| Crystal | Space group | System | Theory | Remark | Surface energy [J/m2] |
|---|---|---|---|---|---|
| Cs2SbOF5 | I4mm | (100) surface, 12.6 Å film | HISS | doubtful: it includes the strain energy of another functional's geometry | 0.10 |
| Sr6Pt2Au | P-31m, #162 | (11-20) surface plane, t_film = 7.4 Å | SOGGA | doubtful: it includes the strain energy of another functional's geometry | 0.62 |
| Ni3Sn | P63/mmc | (10-10) surface, 13.6 Å film | WC | doubtful: it includes the strain energy of another functional's geometry | 1.72 |
| Y6C2N | C2/m | (010) surface, 3.5 Å film | sX-LDA | doubtful: it includes the strain energy of another functional's geometry | 1.20 |
| Ti4AlGeN2 | P-6m2, #187 | (11-20) surface plane, t_film = 7.4 Å | DFT (PBEsol) | - | 2.33 |
| Y3Sc7 | C2/m, #12 | (010) surface plane, t_film = 9.4 Å | hybrid DFT (HSE06) | doubtful: it includes the strain energy of another functional's geometry | 1.06 |
| Hf3Ti2In3 | P63/mcm | (11-20) surface, 8.2 Å film | MS1 | doubtful: it includes the strain energy of another functional's geometry | 1.81 |
| Ti2Co2Cu | P4/mbm | (100) surface, 13.3 Å film | PET-OMat-S (machine-learned potential) | - | 1.97 |
| Hf3RuPd2 | P4/mmm, #123 | (110) surface plane, t_film = 9.0 Å | HISS | doubtful: it includes the strain energy of another functional's geometry | 1.75 |
| MgWRh2 | P4/mmm, #123 | (110) surface plane, t_film = 10.1 Å | hybrid DFT (HSE06) | doubtful: it includes the strain energy of another functional's geometry | 2.02 |
| avogadrite (KBF4) | - | (001) surface plane, t_film = 10.5 Å | hybrid DFT (HSE06) | - | 0.13 |
| ordered Sr0.5Ca0.5TiO3 | I-42m, #121 | (100) surface plane, t_film = 5.4 Å | rigid-ion Morse (force field) | - | 1.34 |
| Mg2Ga | P6_3/mmc, #194 | (0001) surface plane, t_film = 7.2 Å | PET-OMAD-S (machine-learned potential) | - | 0.56 |
| MgZrZn2 | Fm-3m, #225 | (110) surface plane, t_film = 11.5 Å | PET-MAD-S 1.6 (machine-learned potential) | - | 1.26 |
| Y2CS | P63/mmc | (11-20) surface, 9.2 Å film | DFT (PBEsol) | - | 1.64 |
| BaLaS2F | P4/nmm, #129 | (100) surface plane, t_film = 6.3 Å | PBEsol+D3(BJ) | - | 1.16 |